Formula  Space group  Case  Method  Remark  Result
β-Ga2O3  -  vacancy–Hf defect pair (VGa–HfGa), Ga sites: CN = 4 to O, d_avg = 1.84 Å, and CN = 4 to O, d_avg = 1.84 Å, M = 2 μB (q = 0), 1 μB (q = -1)  HISS + one-dimensional multiphonon theory with HSE06 coupling  it has rearranged away from the named sites; one charge is never the lowest (negative U); from an extrapolated curve; such values missed their lab check badly, and real capture can be far faster  direct multiphonon capture cross-section at 300 K (electron capture at charge 0) 1e-19 cm²
InGaZnO4  P2/m  Mg on Zn's site next to N on O's site, with its cations ordered, on the O site with 2 Ga + 2 Zn neighbours at a mean 2.03 Å, net spin 1 μB at charge +2 and 0 μB at charge +1, in a metastable form at charge +2  HSE06 + one-dimensional multiphonon theory  one charge is never the lowest (negative U); the pair isn't bound at some charges; other routes probably dominate; depends on where the coupling is taken; such values missed their lab check badly, and real capture can be far faster  direct multiphonon capture cross-section at 300 K (electron capture at charge +2) 1.4e-15 cm²; direct multiphonon capture cross-section at 150 K (electron capture at charge +2) 2.1e-15 cm²; direct multiphonon capture cross-section at 450 K (electron capture at charge +2) 1.1e-15 cm²; direct multiphonon capture coefficient at 300 K (electron capture at charge +2) 3.2e-08 cm³/s; activation energy of the capture cross-section near 300 K (electron capture at charge +2) -0.01 eV
wurtzite GaN  P63mc  Fe on Ga's site next to a vacancy of N, net spin 4 μB at charge +2 and 5 μB at charge +1  HISS + one-dimensional multiphonon theory with HSE06 coupling  from an extrapolated curve; such values missed their lab check badly, and real capture can be far faster  direct multiphonon capture cross-section at 300 K (hole capture at charge +1) 4.8e-18 cm²
HfZrO4  Pc  N interstitial (N_i), total spin moment of 1 μB in the 0 charge state and 0 μB in the -1 charge state  r2SCAN + one-dimensional multiphonon theory with HSE06 coupling  one vibration describes it poorly; the host also self-traps holes; from an extrapolated curve; other routes probably dominate; near or past the s-wave limit, so it only shows fast capture; depends on where the coupling is taken; such values missed their lab check badly, and real capture can be far faster  direct multiphonon capture cross-section at 300 K (hole capture at charge -1) 9.9e-14 cm²
MgO  Fm-3m  Co-on-Mg substitution (CoMg), total magnetization (μB): 2 for q = +1, 3 for q = 0, metastable minimum for q = +1  r2SCAN + one-dimensional multiphonon theory with HSE06 coupling  a lower electronic state was found; other routes probably dominate; such values missed their lab check badly, and real capture can be far faster  direct multiphonon capture cross-section at 300 K (hole capture at charge 0) 5.2e-19 cm²
2H-AlN  -  As-on-Al substitution (AsAl), total spin moment of 1 μB in the -1 charge state and 0 μB in the -2 charge state  HISS + one-dimensional multiphonon theory with HSE06 coupling  one charge is never the lowest (negative U); such values missed their lab check badly, and real capture can be far faster  direct multiphonon capture cross-section at 300 K (electron capture at charge -1) 1.2e-18 cm²
wurtzite ZnO  P6_3mc  Au-on-Zn substitution (AuZn), total spin moment of 1 μB in the +2 charge state and 0 μB in the +1 charge state  DD-r2SCAN + one-dimensional multiphonon theory with HSE06 coupling  such values missed their lab check badly, and real capture can be far faster  direct multiphonon capture cross-section at 300 K (hole capture at charge +1) 1.4e-17 cm²
cubic GaP  -  Ga self-interstitial (Ga_i), total spin moment of 0 μB in the +3 charge state and 1 μB in the +2 charge state  DD-r2SCAN + one-dimensional multiphonon theory with HSE06 coupling  other routes probably dominate; such values missed their lab check badly, and real capture can be far faster  direct multiphonon capture cross-section at 300 K (hole capture at charge +2) 4.4e-22 cm²
rutile TiO2  P42/mnm  Au on Ti's site, net spin 1 μB at charge 0 and 0 μB at charge -1, in a metastable form at charge 0 and -1  DD-r2SCAN + one-dimensional multiphonon theory with HSE06 coupling  one charge is never the lowest (negative U); depends on the cell's size; the host also self-traps holes; a lower state was found; other routes probably dominate; depends on where the coupling is taken; such values missed their lab check badly, and real capture can be far faster  direct multiphonon capture cross-section at 300 K (hole capture at charge -1) 4.4e-19 cm²
ZB GaAs  -  Cu-on-Ga substitution (CuGa), total spin moment of 1 μB in the -1 charge state and 0 μB in the -2 charge state  DD-r2SCAN + one-dimensional multiphonon theory with HSE06 coupling  from an extrapolated curve; other routes probably dominate; such values missed their lab check badly, and real capture can be far faster  direct multiphonon capture cross-section at 300 K (hole capture at charge -2) 1.3e-21 cm²
rutile SnO2  -  vanadium-on-Sn substitution, total spin moment of 1 μB in the 0 charge state and 2 μB in the -1 charge state  HISS + one-dimensional multiphonon theory with HSE06 coupling  other routes probably dominate; such values missed their lab check badly, and real capture can be far faster  direct multiphonon capture cross-section at 300 K (electron capture at charge 0) 7.4e-22 cm²
C-type Y2O3  -  Sb-on-Y substitution (SbY), Y site type: 6 × O at mean 2.28 Å, spin polarization 0 μB at q = 0 and 1 μB at q = -1, metastable minimum used for q = -1  r2SCAN + one-dimensional multiphonon theory with HSE06 coupling  one charge is never the lowest (negative U); from an extrapolated curve; other routes probably dominate; such values missed their lab check badly, and real capture can be far faster  direct multiphonon capture cross-section at 300 K (electron capture at charge 0) 7.2e-20 cm²
baddeleyite-type HfO2  -  Si–C defect pair (SiHf–CO), 4-fold Hf-coordinated O site, mean distance 2.20 Å, total magnetic moment 1 μB for q = -1 and 0 μB for q = -2  HISS + one-dimensional multiphonon theory with HSE06 coupling  one charge is never the lowest (negative U); such values missed their lab check badly, and real capture can be far faster  direct multiphonon capture cross-section at 300 K (electron capture at charge -1) 6.9e-21 cm²
zinc-blende AlAs  F-43m  Ge on Al's site, net spin 0 μB at charge +1 and 1 μB at charge 0  DD-r2SCAN + one-dimensional multiphonon theory with HSE06 coupling  from an extrapolated curve; other routes probably dominate; such values missed their lab check badly, and real capture can be far faster  direct multiphonon capture cross-section at 300 K (electron capture at charge +1) 2.2e-19 cm²
cubic In2O3  -  Te-on-O substitution (TeO), total magnetization (μB): 0 for q = +6, 1 for q = +5, metastable minimum for q = +6  r2SCAN + one-dimensional multiphonon theory with HSE06 coupling  it has rearranged away from the named sites; a lower state was found; one charge is never the lowest (negative U); an unsure charge correction; one vibration describes it poorly; from an extrapolated curve; other routes probably dominate; such values missed their lab check badly, and real capture can be far faster  direct multiphonon capture cross-section at 300 K (electron capture at charge +6) 7e-15 cm²